Computed values

Q: What does HSEsol give for MgSeO4 in Cmcm?
A: The magnetic moment is 0.00 μB per atom.

Q: What does a learned potential, harmonic, on a structure that the potential relaxed and DFT didn't give for Ga7Y2La5O21 in R3?
A: The frequency of the softest zone-centre optic mode with a machine-learning interatomic potential (negative when imaginary) is 53 1/cm, the MLIP highest zone-center phonon frequency without the non-analytical correction is 747 1/cm, the minimum phonon frequency over cell-doubling q-points with a machine-learned interatomic potential (negative values denote imaginary frequencies) is 54 1/cm, the largest imaginary phonon frequency from a machine-learning potential (given as negative, 0 if none) is 0 1/cm, the phonon ω_max (MLIP) is 748 1/cm and the MLIP-predicted mean phonon wavenumber is 332 1/cm.